Simulation summary

optB86b-vdW run on TaPt2, (001) slab, about 10 Å thick finished: density of states within about 0.2 eV of the Fermi energy = 0.583 states/eV per atom
HSE03 run on Sc3Sb2Te, (010) film, about 12 Å thick ({110} on the underlying cubic axes), with Nb for the outermost Sb finished: density of states within about 0.2 eV of the Fermi energy = 0.956 states/eV per atom
r2SCAN meta-GGA run on Sc3Rh2Al (P4/mmm), (101) surface plane, 12.3 Å film (remark: doubtful) finished: density of states within about 0.2 eV of the Fermi energy = 0.598 states/eV per atom
rVV10 run on RhNi3Se8 (P-3m1), isolated sheet, 2 layers finished: density of states within about 0.2 eV of the Fermi energy = 0.379 states/eV per atom
r2SCAN+D3(BJ) run on Hf2TiSe4Te2 (Cm) finished: density of states within about 0.2 eV of the Fermi energy = 0.203 states/eV per atom
HSE06 hybrid DFT run on CoCu (R-3m) finished: density of states within about 0.2 eV of the Fermi energy = 0.338 states/eV per atom, spin polarisation in the vicinity of the Fermi level = -35.13 %, maximum spin magnetic moment on a single atom = 1.986 Bohr magnetons
HISS run on PuRh3 (Pm-3m), (111) surface plane, 9.1 Å film finished: density of states within about 0.2 eV of the Fermi energy = 0.992 states/eV per atom
r2SCAN meta-GGA run on Ti2NbIn (P4/mmm), (110) surface, 9.4 Å film finished: density of states within about 0.2 eV of the Fermi energy = 1.265 states/eV per atom
SOGGA run on Au2ZnAl2 (Pmmn), (100) surface, 10.7 Å film finished: density of states within about 0.2 eV of the Fermi energy = 0.305 states/eV per atom
r2SCAN meta-GGA run on YScAs (P4/nmm), (100) surface plane, 10.2 Å film finished: density of states within about 0.2 eV of the Fermi energy = 0.992 states/eV per atom
r2SCAN meta-GGA run on Hf2ZrC2N (P3m1), (11-20) surface plane, 4.9 Å film finished: density of states within about 0.2 eV of the Fermi energy = 0.393 states/eV per atom
HSE06 hybrid DFT run on BaPdZnAl (R3m), (11-20) surface plane, 8.7 Å film (remark: doubtful) finished: density of states within about 0.2 eV of the Fermi energy = 0.613 states/eV per atom
HSE06 hybrid DFT run on Ta5NbMo6 (Immm), (001) surface plane, 6.8 Å film finished: density of states within about 0.2 eV of the Fermi energy = 0.849 states/eV per atom
HSE06 hybrid DFT run on FeCoHfSi2 (I-4m2) finished: density of states within about 0.2 eV of the Fermi energy = 0.298 states/eV per atom
MGGAC run on LaPdCuSn2 (P21/m) finished: density of states within about 0.2 eV of the Fermi energy = 0.414 states/eV per atom
DFT-LDA run on La2AlSi (P21/m), (100) surface plane, 17.5 Å film finished: density of states within about 0.2 eV of the Fermi energy = 1.094 states/eV per atom
GGA-PBEsol run on CoPd2Ni (R3m), (11-20) surface plane, 5.3 Å film finished: density of states within about 0.2 eV of the Fermi energy = 1.424 states/eV per atom, spin polarisation in the vicinity of the Fermi level = -75.98 %, maximum spin magnetic moment on a single atom = 2.101 Bohr magnetons
r2SCAN meta-GGA run on CrPt3 (P63/mmc), (0001) surface, 4.5 Å film finished: density of states within about 0.2 eV of the Fermi energy = 1.509 states/eV per atom, spin polarisation in the vicinity of the Fermi level = 37.53 %, maximum spin magnetic moment on a single atom = 3.548 Bohr magnetons
optPBE-vdW run on Ca3Cu2O5 (Immm), (010) surface plane, 7.6 Å film finished: density of states within about 0.2 eV of the Fermi energy = 0.343 states/eV per atom
DFT-LDA run on InTeS (Cmcm) finished: density of states within about 0.2 eV of the Fermi energy = 0.163 states/eV per atom
r2SCAN meta-GGA run on FePt2Au, (11-20) film, about 8 Å thick, with Li for the outermost Au finished: density of states within about 0.2 eV of the Fermi energy = 0.603 states/eV per atom, spin polarisation in the vicinity of the Fermi level = -48.93 %, maximum spin magnetic moment on a single atom = 3.393 Bohr magnetons
r2SCAN+D3(BJ) run on HfBiTe (R-3m) finished: density of states within about 0.2 eV of the Fermi energy = 0.414 states/eV per atom
r2SCAN meta-GGA run on Y3Se2S2 (C2/m), (001) surface plane, 6.8 Å film finished: density of states within about 0.2 eV of the Fermi energy = 0.358 states/eV per atom
HSE03 run on CaZrIr2 (P4/mmm), (110) surface plane, 9.1 Å film (remark: doubtful) finished: density of states within about 0.2 eV of the Fermi energy = 0.645 states/eV per atom